Simulation summary

According to r²SCAN, Mo7Ti(102) surface in P4/mmm, no. 123 has a surface energy σ of 3.1 J/m².
According to r²SCAN, the (11-1) surface of TiMo5 in C2/m has a surface energy σ of 3.2 J/m².
According to r²SCAN, the (11-20) surface of LiSr2Ni16 in R3m has a surface energy σ of 1.7 J/m².
At the r2SCAN+D4 level, BiGeTe3(0001) surface in P-31m, no. 162 shows a surface energy σ of 0.1 J/m².
According to r²SCAN, NiO4Te(010) surface in P21/c, no. 14 has a surface energy σ of 1.1 J/m².
At the r²SCAN level, the (101) surface of CaAuGa in Pnma shows a surface energy σ of 0.7 J/m².
At the r²SCAN level, the (101) surface of Co6AlSi in P4/mmm shows a surface energy σ of 2.5 J/m².
At the r²SCAN level, the (221) surface of Pm2YSi2 in P4/mbm shows a surface energy σ of 1.3 J/m².
At the r2SCAN+U level, double perovskite Ba2MoNiO6(210) surface shows a surface energy σ of 1.1 J/m².
According to r²SCAN, FeGeSc(11-21) surface in P-62m, no. 189 has a surface energy σ of 1.6 J/m².
At the r²SCAN level, CuGeSiZr(112) surface in P4/nmm, no. 129 shows a surface energy σ of 1.7 J/m².
At the r2SCAN+rVV10 level, stannite Cu2HgSiTe4(001) surface (remark: may be polar) shows a surface energy σ of 0.9 J/m².
At the r²SCAN level, the (132) surface of Mn5Co6Ga in Cmmm shows a surface energy σ of 2.3 J/m².
According to r²SCAN, BaGa6Ir(001) surface in P4/mmm, no. 123 has a surface energy σ of 1.1 J/m².
According to r²SCAN, BaMg5Sn2(110) surface in Immm, no. 71 has a surface energy σ of 0.7 J/m².
At the r²SCAN level, the (001) surface of CaNiN in P42/mmc (no spin) shows a surface energy σ of 1.4 J/m².
At the r²SCAN level, S3SeZn4(331) surface in P-43m, no. 215 shows a surface energy σ of 0.7 J/m².
At the r2SCAN+rVV10 level, chalcopyrite As2BeSi(110) surface shows a surface energy σ of 1.1 J/m².
At the r²SCAN level, Cu2O2Ra(103) surface in I41/amd, no. 141 (remark: may be polar) shows a surface energy σ of 0.7 J/m².
At the r²SCAN level, the (11-20) surface of Mg3Ga2Se6 in R3 shows a surface energy σ of 0.4 J/m².
At the r²SCAN level, Mo3Ti(012) surface in Immm, no. 71 shows a surface energy σ of 3.2 J/m².
At the r2SCAN+rVV10 level, the (010) surface of BaGeS3 in P21/c shows a surface energy σ of 0.5 J/m².
At the r²SCAN level, the (21-30) surface of hexagonal InGaO3 in P63/mmc shows a surface energy σ of 1.4 J/m².
At the r2SCAN+rVV10 level, the (110) surface of BeGeAs2 in I-42d shows a surface energy σ of 1.1 J/m².
At the r²SCAN level, As2NiU(112) surface in P4/nmm, no. 129 shows a surface energy σ of 1.2 J/m².
At the r²SCAN level, the (100) surface of Co6InGe in P4/mmm shows a surface energy σ of 1.6 J/m².
According to r²SCAN, Mg2NSb3Sn2(110) surface in C2, no. 5 has a surface energy σ of 0.5 J/m².
At the r²SCAN level, N5Ti8(201) surface in P-4m2, no. 115 shows a surface energy σ of 2.2 J/m².
At the r²SCAN level, the (02-21) surface of Mn3FeSi4 in R3 shows a surface energy σ of 2.0 J/m².
According to r²SCAN, the (310) surface of Hf3SiO8 in P-43m has a surface energy σ of 1.6 J/m².
At the r²SCAN level, FeGaMn(103) surface in Pnma, no. 62 shows a surface energy σ of 1.7 J/m².
At the r²SCAN level, Co4FeMn3(110) surface in P4/mmm, no. 123 shows a surface energy σ of 2.5 J/m².